WO2F2 (Cmcm, No. 63); r²SCAN+rVV10 (remark: without LO-TO splitting); highest zone-center phonon frequency 834 cm⁻¹
VO(AsO4) (P2_1/c, No. 14), temperature: 300 K; r²SCAN+rVV10; frequency below which heat is carried (50%) 70 cm-1; frequency below which heat is carried (90%) 231 cm-1
Sr3Fe2(SeO3)6 (R-3c, No. 167), temperature: 300 K; r²SCAN+U; median free path (heat carriers) 42 nm; median speed (heat carriers) 2.3 km/s; median lifetime (heat carriers) 15 ps
gallium aluminum oxide (GaAlO2) (R-3m, No. 166); r²SCAN with spin–orbit coupling (remark: The undoped crystal's own electrons and holes change the coefficient by 10 μV/K or more up to 10¹⁹ per cm³ at 300 K, up to 10²⁰ at 600 K and up to 10²⁰ at 900 K, and the second set's often at heavier doping and lower temperature too. Those values hang on the overlap, and on giving electrons and holes the same relaxation time. r2SCAN can close a real gap. HSE06 gives these bands a gap of 0.08 eV); undoped Seebeck coefficient (a, 300 K) 80 μV/K; undoped Seebeck coefficient (a, 600 K) 64 μV/K; undoped Seebeck coefficient (a, 900 K) 41 μV/K; undoped Seebeck coefficient (c, 300 K) -156 μV/K; undoped Seebeck coefficient (c, 600 K) -209 μV/K; undoped Seebeck coefficient (c, 900 K) -228 μV/K
Sr6InCr(BO3)6 (R-3, No. 148), temperature: 300 K; r²SCAN+U; frequency below which heat is carried in 100 nm grains (50%) 61 cm-1; frequency below which heat is carried in 100 nm grains (90%) 158 cm-1
magnesium cadmium sulfide (MgCdS2) (P3m1, No. 156); r2SCAN meta-GGA; mean phonon frequency (Mg) 251 cm-1; mean phonon frequency (Cd) 100 cm-1; mean phonon frequency (S) 242 cm-1
sodium barium bismuth oxide (NaBa4Bi3O12) (Im-3m, No. 229); r²SCAN with spin–orbit coupling (remark: The undoped crystal's own electrons and holes change the coefficient by 10 μV/K or more up to 10¹⁸ per cm³ at 900 K, and the second set's often at heavier doping and lower temperature too. Those values hang on the gap, and on giving electrons and holes the same relaxation time. r2SCAN usually makes a gap too narrow. HSE06 gives these bands a gap of 2.13 eV); undoped conductivity over relaxation time (900 K) 0.013 ×10¹⁸ per Ω m s
silver indium sulfide (AgIn5S8) (P-42m, No. 111), temperature: 300 K; r²SCAN+rVV10; cubic forces at classical thermal displacements percent of harmonic 20; four phonon percent of heat carrying phonons scattering 21; tunnelling percent of conductivity 6
LiSrB3S6 (Cc, No. 9), holes; HSE06 with spin–orbit coupling; Seebeck coefficient at 900 K (doping 1e+18 per cm³) 763 μV/K; Seebeck coefficient at 900 K (doping 1e+19 per cm³) 564 μV/K; Seebeck coefficient at 900 K (doping 1e+20 per cm³) 366 μV/K; Seebeck coefficient at 900 K (doping 1e+21 per cm³) 169 μV/K
Cu2Te2O5Cl2 (P-4); r2SCAN meta-GGA; mean on site force constant (Cu) 200 N/m; mean on site force constant (Te) 407 N/m; mean on site force constant (Cl) 66 N/m; mean on site force constant (O) 218 N/m
Pb2HgO2I2 (C2/m, No. 12); r²SCAN+rVV10; mean phonon frequency (Pb) 73 cm-1; mean phonon frequency (Hg) 85 cm-1; mean phonon frequency (O) 350 cm-1; mean phonon frequency (I) 71 cm-1
nickel scandium fluoride (NiScF6) (R-3, No. 148), temperature: 600 K; r²SCAN+U; lattice thermal conductivity (a) 2.7 W/(m K); lattice thermal conductivity (b) 2.7 W/(m K); lattice thermal conductivity (c) 3.6 W/(m K)